DFT results

crystal & space group & case & method & volume per atom [Å3/atom] \\
\hline
Ir$_2$NiCuAl$_4$ & Cmmm, #65 & - & vdW-DF2 & 14.0 \\
HfZr$_4$Zn$_3$ & P4/mmm, #123 & - & PET-OMat-S (machine-learned potential) & 19.8 \\
AgHg$_2$InSe$_4$ & I$\bar{4}$2m, #121 & biaxial ε$_∥$ = -3%, (001) plane & rev-vdW-DF2 & 29.3 \\
FeCu4S4 & I-42m & +1% uniaxial strain along [001] & r2SCAN meta-GGA & 16.7 \\